Simulation summary

compound; space group; functional; result
Cl6 Pb1 Ru1; C2/m, No. 12; r²SCAN+rVV10; "hole mass (at 2° from the normal to the ab plane) 7.9 m_e; hole mass (along b) 16 m_e"
Fe8 Ti3 V1; R3m, No. 160; r2SCAN; volume 13.1 Å³ per atom
Al5 Pt11; P2/m, No. 10; r2SCAN; "states at Fermi level with spin-orbit coupling 0.31 per eV per atom; cohesive energy with spin-orbit coupling 5.49 eV/atom"
Mg2 Na1 O10 V3; P-1, No. 2; r2SCAN; "elastic constant (C24) 3.0 GPa; elastic constant (C25) -4.8 GPa; elastic constant (C26) -14.4 GPa; elastic constant (C34) 2.7 GPa; elastic constant (C35) -6.9 GPa; elastic constant (C36) -0.4 GPa"
Mg5 Sc1; P4/mmm, No. 123; r2SCAN; "elastic constant (C11) 69.3 GPa; elastic constant (C12) 19.6 GPa; elastic constant (C13) 42.6 GPa; elastic constant (C33) 37.0 GPa; elastic constant (C44) 52.2 GPa; elastic constant (C66) 36.4 GPa"
Al2 Au2 Ba1 Ca1; P-3m1, No. 164; r2SCAN; resistivity times mean free path along worst axis 116 ×10⁻¹⁶ Ω m²
Al5 Cu1 Ni1 Sr1; Imm2, No. 44; r2SCAN; "colour CIELAB (L*) 81; colour CIELAB (a*) -3; colour CIELAB (b*) -1; colour CIELAB (C*) 3"
Al1 C2 Mn4 Sn1; P-6m2, No. 187; r2SCAN; "largest spin moment within a sphere 2.54 μB; best other order less best altermagnet -16 meV per magnetic atom"
B1 Hf2 Ir6; Fm-3m, No. 225; r2SCAN; "field gradient Vzz (Hf) 0.00 ×10²¹ V/m²; field gradient Vzz (B) 0.00 ×10²¹ V/m²"
Ca3 Ga1 N1; Pm-3m, No. 221; r2SCAN; "colour CIELAB (L*) 55; colour CIELAB (a*) -1; colour CIELAB (b*) 14; colour CIELAB (C*) 14"
Li2Cr2O7·2H2O; C2/c, No. 15; r2SCAN; elastic constant (C46) -4.2 GPa
Sr5Ca3Mn7TiO24; Cm; HSE06; calculated band gap 2.01 eV